[rev-vdW-DF2//r²SCAN+rVV10] bare GaAs(001)-c(4×4) (β structure), neutral Se atom on As's site, surface supercell of 1.28 nm² (remark: r2SCAN+rVV10 missed its lab check; may include the trapping of the dopant's carrier; the dopant has lost some of that site's bonds): segregation energy from the eighth atomic layer to the second atomic layer (a fourfold site next to two anions) (negative if favourable) = -0.06 eV, segregation energy from the eighth atomic layer to the second atomic layer (a threefold site next to one anion) (negative if favourable) = -0.55 eV